DFT results

The N–vacancy complex in Al in Fm3̄m (vacancies in equilibrium, under 1 bar each of NH3 and H2, if no compound forms) was studied in RPBE on rescaled r2SCAN geometries (remark: not checked against measurements; a site further from the vacancy may bind it more), where its log10 of the equilibrium concentration of dissolved N in atoms per host atom at 100 °C equals -8.0 and its log10 of the equilibrium concentration of dissolved N in atoms per host atom at 400 °C equals -3.3.

N at an interstitial site in Fe in Im3̄m (ferromagnetic, under 1 bar each of NH3 and H2, if no compound forms) was studied in PBEsol on rescaled RPBE geometries (remark: the same calculation in RPBE missed its lab check on heats of solution), where its log10 of the equilibrium concentration of dissolved N in atoms per host atom at 100 °C equals -10.2, its log10 of the equilibrium concentration of dissolved N in atoms per host atom at 400 °C equals -4.8 and its log10 of the equilibrium concentration of dissolved N in atoms per host atom at 800 °C equals -2.1.

Within DFT-r2SCAN, N at an interstitial site in palladium silicide Pd₂Si in P6̄2m (under 1 bar each of NH3 and H2, if no compound forms) (remark: not checked against measurements) is found to have a log10 of the equilibrium concentration of dissolved N in atoms per host atom at 100 °C of -34.0, a log10 of the equilibrium concentration of dissolved N in atoms per host atom at 400 °C of -18.2 and a log10 of the equilibrium concentration of dissolved N in atoms per host atom at 800 °C of -10.7.

The N–vacancy complex in Co in Fm3̄m (ferromagnetic, vacancies in equilibrium, under 1 bar of N2, if no compound forms) was studied in r2SCAN on rescaled RPBE geometries (remark: not checked against measurements; this functional tends to overestimate metals' moments), where its log10 of the equilibrium concentration of dissolved N in atoms per host atom at 100 °C equals -33.9, its log10 of the equilibrium concentration of dissolved N in atoms per host atom at 400 °C equals -20.4 and its log10 of the equilibrium concentration of dissolved N in atoms per host atom at 800 °C equals -14.1.

Within RPBE on rescaled r2SCAN geometries, N at an interstitial site in Os-Al compound OsAl in Pm3̄m (under 1 bar each of NH3 and H2, if no compound forms) (remark: not checked against measurements) is found to have a log10 of the equilibrium concentration of dissolved N in atoms per host atom at 100 °C of -26.6, a log10 of the equilibrium concentration of dissolved N in atoms per host atom at 400 °C of -14.2 and a log10 of the equilibrium concentration of dissolved N in atoms per host atom at 800 °C of -8.2.

Within DFT-r2SCAN, N at an interstitial site in Mo in Im3̄m (under 1 bar of N2, if no compound forms) (remark: this method missed its lab check on heats of solution) is found to have a log10 of the equilibrium concentration of dissolved N in atoms per host atom at 100 °C of -11.8, a log10 of the equilibrium concentration of dissolved N in atoms per host atom at 400 °C of -8.3 and a log10 of the equilibrium concentration of dissolved N in atoms per host atom at 800 °C of -6.6.

Within PBEsol on rescaled r2SCAN geometries, N trapped at a vacancy in Ti in P63/mmc (vacancies in equilibrium, under 1 bar of N2, if no compound forms) (remark: not checked against measurements; a site further from the vacancy may bind it more; beyond the dilute limit, so only a formal value) is found to have a log10 of the equilibrium concentration of dissolved N in atoms per host atom at 100 °C of 21.0, a log10 of the equilibrium concentration of dissolved N in atoms per host atom at 400 °C of 10.0 and a log10 of the equilibrium concentration of dissolved N in atoms per host atom at 800 °C of 4.9.

Within RPBE, the N–vacancy complex in Ni in Fm3̄m (ferromagnetic, vacancies in equilibrium, under 1 bar of N2, if no compound forms) (remark: not checked against measurements) is found to have a log10 of the equilibrium concentration of dissolved N in atoms per host atom at 100 °C of -32.0, a log10 of the equilibrium concentration of dissolved N in atoms per host atom at 400 °C of -19.4 and a log10 of the equilibrium concentration of dissolved N in atoms per host atom at 800 °C of -13.5.

N at an interstitial site in V in Im3̄m (under 1 bar of N2, if no compound forms) was studied in r2SCAN+rVV10 on rescaled r2SCAN geometries (remark: the same calculation in r2SCAN missed its lab check on heats of solution; run without spin, though r2SCAN would give the crystal moments; beyond the dilute limit, so only a formal value), where its log10 of the equilibrium concentration of dissolved N in atoms per host atom at 100 °C equals 41.8, its log10 of the equilibrium concentration of dissolved N in atoms per host atom at 400 °C equals 21.3 and its log10 of the equilibrium concentration of dissolved N in atoms per host atom at 800 °C equals 11.9.

N at an interstitial site in Pt in Fm3̄m (under 1 bar each of NH3 and H2, if no compound forms) was studied in RPBE on rescaled r2SCAN geometries (remark: the same calculation in r2SCAN missed its lab check on heats of solution; run without spin, though r2SCAN would give the crystal moments), where its log10 of the equilibrium concentration of dissolved N in atoms per host atom at 100 °C equals -36.6, its log10 of the equilibrium concentration of dissolved N in atoms per host atom at 400 °C equals -19.7 and its log10 of the equilibrium concentration of dissolved N in atoms per host atom at 800 °C equals -11.7.

Interstitial N in PtAl2 in Fm-3m (under 1 bar each of NH3 and H2, if no compound forms) was studied in RPBE on rescaled r2SCAN geometries (remark: not checked against measurements; a lower, broken-up form of the interstitial isn't counted), where its log10 of the equilibrium concentration of dissolved N in atoms per host atom at 100 °C equals -26.3, its log10 of the equilibrium concentration of dissolved N in atoms per host atom at 400 °C equals -13.8 and its log10 of the equilibrium concentration of dissolved N in atoms per host atom at 800 °C equals -7.8.

The N–vacancy complex in Nb in Im3̄m (vacancies in equilibrium, under 1 bar each of NH3 and H2, if no compound forms) was studied in RPBE on rescaled r2SCAN geometries (remark: not checked against measurements), where its log10 of the equilibrium concentration of dissolved N in atoms per host atom at 100 °C equals -8.3 and its log10 of the equilibrium concentration of dissolved N in atoms per host atom at 400 °C equals -3.4.